First-principles data

Compound & Case & Method & Remark & Result \\
\hline
a-InGaZnO₄ (cooling rate 3 K/ps) & O atom (bonded to 1 In, 1 Ga and 1 Zn; 3.03 Å from the defect) at an O vacancy holding one H (charge -1; as H on metal; the missing O was bonded to 1 In, 1 Ga and 2 Zn; nearest metals Ga at 1.7 Å, Zn at 1.9 Å, In at 2.4 Å, Zn at 2.5 Å and Ga at 3.5 Å) & HSE06 on r2SCAN geometries & such values missed their lab check; a learned potential made the glass; it may ionize in a larger cell; metals trap two of the electrons, and in HSE06 such forms are almost never as stable as charge +1 & NQCC C_Q for ¹⁷O 5.17 MHz \\
α-cristobalite SiO₂(101) with a surface fluorine density of 4.9 nm⁻² & etch step (*O)SiF3 + HF(g) + HF(g) → *OH + HF(g) + SiF4(g) (HF breaking the last Si-O back bond, with a second HF as the proton's relay; once the site has reacted with 2 HF), 1.63 nm² surface cell & HSE06-D3(BJ)//r2SCAN+rVV10 with a CCSD(T) cluster correction & not checked against measurements & overall reaction energy (isolated reactants to isolated products) -0.04 eV; reaction energy from separated reactants to adsorbed products -0.63 eV; product desorption energy (total for both gas molecules) 0.60 eV \\